DFT results

Q: What does r2SCAN give for La2CeCuS5 (space group Cmc21)?
A: The net spin moment is 0.10 μ_B/atom.

Q: What does r2SCAN+U give for Cs<sub>2</sub>NaMoF<sub>6</sub> (space group Fm-3m)?
A: The net spin moment is 0.30 μ_B/atom.